First-principles data

## Hf₂VS₄Se₂ (C2/m), two-dimensional crystal, thickness of 2 layers
rVV10 results
cleavage energy: 0.43 J/m²

## Y₃PtIn₅ (P31m)
r2SCAN+rVV10 results
density of states within about 0.4 eV of the Fermi level: 0.276 states/eV per atom

## LaRh6Se8 (R-3), neutral C interstitial, 30-atom cell
HSE12s results
density of states within about 0.4 eV of the Fermi level: 0.249 states/eV per atom

## VMnRuCo (F4̄3m)
TM results
remark: doubtful: it includes the strain energy of another functional's geometry
formation energy: -0.14 eV per atom

## Sr₂CuO₃ (Immm), palladium incorporated on the copper sublattice, 1 out of 5
HSE06 results
remark: doubtful: it includes the strain energy of another functional's geometry
substitution energy: -0.60 eV

## HgP2 (Pna21), (100) surface, 14.7 Å film
LDA results
ionization energy: 4.67 eV

## Sc₂MoGa₅ (I4mm), zirconium incorporated on the scandium sublattice, 1 out of 8
r2SCAN results
substitution energy: 0.23 eV

## AgAl₆ (C2/m)
PET-OMAD-S (machine-learned potential) results
volume: 16.2 Å³ per atom

## Ti₂TaSn (P4₂/mmc), neutral tantalum vacancy, periodic cell with 32 atoms
vdW-DF2 results
density of states within about 0.4 eV of the Fermi level: 1.373 states/eV per atom

## Ag5Cu3 (Pmm2), Au substituting for Ag (next to 7 Ag and 6 Cu), 1 in 20
PBEsol results
density of states within about 0.4 eV of the Fermi level: 0.278 states/eV per atom

## AgInSeTe (010) (Cc), slab thickness = 4.4 Å
HSE06 results
surface energy: 0.22 J/m²

## BaRh₂In₉ (P6/mmm), mercury incorporated on the indium sublattice (10-fold site), 1 out of 18
r2SCAN+SOC results
remark: doubtful: it includes the strain energy of another functional's geometry
substitution energy: 0.04 eV

## CsRbScAgF₆ (R3)
HSE06 results
remark: doubtful: the cell and its end members may not have kept one structure
energy of mixing from Rb2ScAgF6 and Cs2ScAgF6 in the R-3 structure: 2.463 meV/atom

## Ti₄ZnGa₁₁ (P4mm), niobium incorporated on the titanium sublattice (site 3 of 4), dopant: Nb, 12.5%
PBEsol results
density of states within about 0.4 eV of the Fermi level: 0.304 states/eV per atom

## CaWO₄ (010) (P2/c), slab thickness = 17.3 Å
r2SCAN results
ionization energy: 7.61 eV

## Ba2TeH2 (I4/mmm)
HSE06 results
elastic constant C44: 16.45 GPa
Poisson's ratio (Hill average): 0.263
longitudinal speed of sound in a polycrystal: 3.338 km/s
transverse speed of sound in a polycrystal: 1.894 km/s
elastic Debye temperature: 209.5 K